Formula, Space group, Method, CBM effective mass [m_0]
YMoN3, C2/c, "HSE06 with spin-orbit coupling where it matters, over all directions", 1.55
ordered ZnTe0.75Se0.25, R3m, r2SCAN, 0.15
CaGe4O9, C2, "r²SCAN, without spin-orbit coupling, over all directions", 0.37
Mg2SnSe4, Pnma, "HSE06 with spin-orbit coupling where it matters, over all directions", 0.43
LuRhO3, Pnma, "r²SCAN, without spin-orbit coupling, over all directions", 3.16
ZnIn2GeAs4, I-42m, "HSE06 with spin-orbit coupling where it matters, over all directions", 0.05
antimony trichloride difluoride (SbCl3F2), I-4, "HSE06 with spin-orbit coupling where it matters, over all directions", 0.78
Cd3SbBr2Cl, Pm, HSE06 with spin-orbit coupling where it matters, 0.23